| Compound | Space group | System | Functional | Remark | Result |
|---|---|---|---|---|---|
| NbSeSI2 | P-1, No. 2 | two-dimensional (2D) nanosheet, 2-layer-thick film | optB88-vdW | - | directionally averaged hole effective mass (harmonic mean) 1.433 m0 |
| Ga8NAs7 | R3, No. 146 | neutral N_{As} center (site 2 of 3), 32 atoms/cell | DFT (LDA) | - | calculated electronic gap between occupied and empty levels 0.000 eV |
| Ga3Al5P8 | R3m | neutral Ga vacancy (site 3 of 3), 48-atom cell, from the pure elements | WC | doubtful: it includes the strain energy of another functional's geometry | ΔE_f 4.50 eV |
| MgCN2 | I-42d, No. 122 | B_{C} center, 1 out of 8 | DFT-HSE06 | - | substitution energy E_sub 1.18 eV |